{"formula": "monoclinic (P21/c) Hf0.5Zr0.5O2 with B on 6.25% of the cation sites and compensating vacancies on 1.56% of the O sites", "case": "stress-free, one quasi-random Hf15Zr15B2O63 cell", "xc": "HSE06 on r2SCAN+rVV10 geometries", "remark": "not checked against measurements", "calculated electronic band gap (counting any defect levels) [eV]": 5.40}
{"formula": "m-phase ZrO2 (P21/c) with a titanium content of 6.25% of all cations", "case": "epitaxially strained to the (111) plane of the polar phase at -1% biaxial strain, in its own lowest-energy orientation, single Zr30Ti2O64 SQS", "xc": "HSE06 on r2SCAN+rVV10 geometries", "remark": "not checked against measurements; the monoclinic phase is strongly distorted", "calculated electronic band gap (counting any defect levels) [eV]": 5.08}
{"formula": "polar orthorhombic HfO2 (space group 29) with cation-site Ba at 9.38% and compensating O vacancies on 4.69% of the O sublattice", "case": "cell and ions relaxed to zero stress, single Hf29Ba3O61 SQS cell", "xc": "r2SCAN+rVV10", "remark": "not checked against measurements; a more distorted form of the stress-free polar phase is lower", "calculated electronic band gap (counting any defect levels) [eV]": 3.97}
{"formula": "Al-doped polar orthorhombic HfO2 (Pca2₁) with Al on 6.25% of cation sites, compensating vacancies on 1.56% of O sites, and the dopants filling adjacent cation planes normal to b in turn", "case": "Hf30Al2O63 supercell, zero stress", "xc": "HSE06", "remark": "not checked against measurements", "calculated electronic band gap (counting any defect levels) [eV]": 5.56}